[r²SCAN ΔSCF on r²SCAN+rVV10 geometries] OH-terminated amorphous SiO2 (4.1 OH nm⁻²), surface Si atom (bonded to 3 O, and to O of the adsorbate; 1.8 Å below the adsorbate-free surface's top heavy atom) beside the adsorbed product of the step OH* + CF3COOH → O2CCF3* + H2O, adsorption density 0.69 nm⁻² (remark: its lab check passed, but had no case like this; one small patch, and a learned potential made the glass; the surface is metastable, as it has a lower form; the product may have lower forms): core-level Si 2p3/2 binding energy (from the vacuum level of the adsorbate-free surface, calibrated to one measured line) = 109.32 eV, core-level Si 2p3/2 binding-energy shift (relative to the substrate's own line) = 0.46 eV, initial-state part of the Si 2p3/2 shift (relative to the substrate's own line) = 0.38 eV, final-state (screening) part of the Si 2p3/2 shift (relative to the substrate's own line) = 0.08 eV
[HSE06 ΔSCF on r²SCAN+rVV10 geometries] bare Si(100), with buckled dimers (p(2×2)), surface Si atom (bonded to 3 Si, and to N of the adsorbate; 0.3 Å below the adsorbate-free surface's top heavy atom; one of 2 alike) beside intact adsorbed Al(NMe2)3, coverage 0.85 per nm² (remark: its lab check passed, but had no case like this): core-level Si 2p3/2 binding energy (from the vacuum level of the adsorbate-free surface, calibrated to one measured line) = 104.90 eV, core-level Si 2p3/2 binding-energy shift (relative to the substrate's own line) = 0.61 eV
[RPBE ΔSCF on r²SCAN+rVV10 geometries] clean CoSi2(111) surface with Si–Co–Si trilayer termination, surface Si atom (bonded to 3 Co, and to Cl and Mo of the adsorbate; 0.3 Å above the adsorbate-free surface's top heavy atom) beside reacted MoCl5 (split into Cl3Mo (on Co and Si), Cl (on Co and Si) and Cl (on Si)), adsorption density 0.91 nm⁻² (remark: its lab check passed, but had no case like this; other products may be lower): core-level Si 2p3/2 binding energy (from the Fermi level, calibrated to one measured line) = 99.57 eV, core-level Si 2p3/2 binding-energy shift (relative to the substrate's own line) = 0.08 eV
[r²SCAN ΔSCF on r²SCAN+rVV10 geometries] bare (010) surface of NiSi (space group Pnma, b < a and b < c), surface Si atom (bonded to 4 Ni and Si, and to Ge of the adsorbate; 0.1 Å above the adsorbate-free surface's top heavy atom) beside reacted GeH4 (split into GeH3 (on Ni and Si) and H (on Si)), adsorption density 0.89 nm⁻² (remark: its lab check passed, but had no case like this; the thin slab distorts; the surface is metastable, as it has a lower form; other products may be lower): core-level Si 2p3/2 binding energy (from the Fermi level, calibrated to one measured line) = 99.38 eV, core-level Si 2p3/2 binding-energy shift (relative to the substrate's own line) = -0.19 eV, initial-state part of the Si 2p3/2 shift (relative to the substrate's own line) = -0.11 eV, final-state (screening) part of the Si 2p3/2 shift (relative to the substrate's own line) = -0.08 eV
[HSE06 ΔSCF on r²SCAN+rVV10 geometries] amorphous Si3N4 with 4.3 F and 4.3 NH per nm², surface Si atom (bonded to F and 3 N; 2.2 Å below the surface's top heavy atom) (remark: its lab check passed, but had no case like this; one small patch, and a learned potential made the glass; the surface is metastable, as it has a lower form): core-level Si 2p3/2 binding energy (from the vacuum level, calibrated to one measured line) = 107.50 eV, core-level Si 2p3/2 binding-energy shift (relative to the substrate's own line) = 0.40 eV
[HSE06 ΔSCF on r²SCAN+rVV10 geometries] Si0.5Ge0.5(100)-p(2×2) (clean, asymmetric-dimer model), surface Si atom (bonded to 2 Si and Ge; 0.9 Å below the surface's top heavy atom) (remark: one random arrangement of the alloy; less sure, as electrons probably drifted into a level that the hole pulls down): core-level Si 2p3/2 binding energy (from the vacuum level, calibrated to one measured line) = 104.46 eV, core-level Si 2p3/2 binding-energy shift (relative to the substrate's own line) = 0.23 eV